crystal	space group	theory	superconducting transition temperature from isotropic Eliashberg theory [K]	experiment
rock-salt ZrN	Fm-3m	isotropic Eliashberg theory in PBEsol	8.4	superconducting temperature = 10.7 K (NaCl structure, approximate)
orthorhombic MoVB2	Amm2	isotropic Eliashberg theory in r2SCAN	1.2	-
BaIn2Ge2	P-3m1	isotropic Eliashberg theory in r2SCAN	0.0	-
hexagonal Cd2Ho	P6/mmm	isotropic Eliashberg theory in r2SCAN	1.4	-
cubic RuTcZr2	Fm-3m	isotropic Eliashberg theory in PBEsol	0.0	-
Cu4Se5S	Pmmn	isotropic Eliashberg theory in r2SCAN	2.9	-
orthorhombic In5Ag6Ca3	Immm	isotropic Eliashberg theory in PBEsol	0.5	-
tetragonal Hf5BN4	I4/m	isotropic Eliashberg theory in r2SCAN	2.1	-
orthorhombic Nb3TiC4	Cmmm	isotropic Eliashberg theory in PBEsol	7.1	-
tetragonal Tl2AgDy	I4/mmm	isotropic Eliashberg theory in r2SCAN	0.4	-
cubic CuPt7	Fm-3m	isotropic Eliashberg theory in r2SCAN	0.5	-
BaPd2In3	Cmcm	isotropic Eliashberg theory in r2SCAN	0.7	-